Simulation summary

r²SCAN+rVV10 predicts that GePdS₂Se [C2/m] has a mean on site force constant (Pd) of 190 N/m, a mean on site force constant (Ge) of 241 N/m, a mean on site force constant (Se) of 161 N/m and a mean on site force constant (S) of 156 N/m.
r²SCAN+rVV10 gives RhBr3 [C2/m] a mean on site force constant (Rh) of 273 N/m and a mean on site force constant (Br) of 108 N/m.
r²SCAN+U gives CrCuO₂ [P6₃/mmc] a mean on site force constant (Cu) of 170 N/m, a mean on site force constant (Cr) of 367 N/m and a mean on site force constant (O) of 267 N/m.
r²SCAN+rVV10 predicts that SSb₂Se₂ [R-3m] has a mean on site force constant (Sb) of 80 N/m, a mean on site force constant (Se) of 75 N/m and a mean on site force constant (S) of 57 N/m.
r²SCAN+U predicts that O₆VY₃ [R-3] has a mean on site force constant (Y) of 255 N/m, a mean on site force constant (V) of 284 N/m and a mean on site force constant (O) of 168 N/m.
r²SCAN gives Ca₃NaO₆Ru [R-3c] a mean on site force constant (Na) of 98 N/m, a mean on site force constant (Ca) of 117 N/m, a mean on site force constant (Ru) of 591 N/m and a mean on site force constant (O) of 172 N/m.
r²SCAN predicts that Y2In [P63/mmc] has a mean on site force constant (Y) of 76 N/m and a mean on site force constant (In) of 72 N/m.
r²SCAN predicts that Cu₂SSe₃SnZn [Cm] has a mean on site force constant (Cu) of 63 N/m, a mean on site force constant (Zn) of 91 N/m, a mean on site force constant (Sn) of 177 N/m, a mean on site force constant (Se) of 131 N/m and a mean on site force constant (S) of 141 N/m.